First-principles data

| formula | case | theory | remark | result |
|---|---|---|---|---|
| initially bare Si(100), with buckled dimers (p(2×2)), after adding 13.5 F per nm² | one impact of a neutral 35 eV Ar atom, incident along the normal, on a line that passes 0.72 Å from F 1.0 Å above the top and 1.81 Å from Si 0.2 Å below the top, slab at 0 K | r2SCAN molecular dynamics | not checked against measurements; one trajectory, not a mean | number of unrestored bonds in the slab between the remaining atoms, after relaxing 3; number of bonds formed in the slab between the remaining atoms after relaxation 4 |
| rearranged configuration of F- and NH-bearing amorphous Si3N4 | one impact of a neutral 35 eV Ar atom, incident along the surface normal, on a trajectory passing 1.77 Å from the H atom 0.7 Å above the top and 1.30 Å from the N atom at the top, substrate at 0 K | r2SCAN molecular dynamics | not checked against measurements; a longer run might end differently; one trajectory, not a mean; a learned potential made the glass | number of unrestored bonds in the slab between the remaining atoms, after relaxing 1; number of bonds formed in the slab between the remaining atoms after relaxation 1 |
| bare (100)-oriented TiN surface | one impact of a neutral 25 eV Ar atom, normal incidence, impact parameter 1.08 Å to a topmost N and 1.12 Å to Ti at 0.2 Å below the top, T = 0 K | r2SCAN molecular dynamics | not checked against measurements; one trajectory, not a mean | number of substrate bonds left broken 0.00 |